## monoclinic ZrO2 (P21/c), interstitial H next to interstitial H, charge -1, spin 1/2, about C1 symmetry, nucleus: Zr with 7 O at 2.11 to 2.29 Å and 1 H at 2.40 Å, with the most spin
DD-PBE0 on HSE06 geometries results
remark: not checked against measurements; this charge is never the stable one; the sign means little, as η is near 1
⁹¹Zr quadrupole coupling constant C_Q: 16.3 MHz